First-principles data

ordered Ba0.25Ca0.75O (space group Pm-3m) by DFT (PBEsol) (remark: doubtful: the cell and its end members may not have kept one structure) → formation energy referenced to the Fm-3m phases of BaO and CaO 170.7 meV per atom